Calculated properties

Formula & Space group & Case & Functional & Result \\
\hline
Rb6Au4BrCl & I4/mmm & on the lattice of Cs6Au4BrCl & hybrid DFT (HSE06) & computed minimum direct band gap 1.580 eV \\
Mg3MoP4 & Pmn21 & +1% uniaxial strain along [100], other dimensions held & hybrid DFT (HSE06) & computed minimum direct band gap 1.484 eV; strain-induced change in total energy 0.606 meV per atom; axial stress under uniaxial loading (tensile positive) 0.819 GPa \\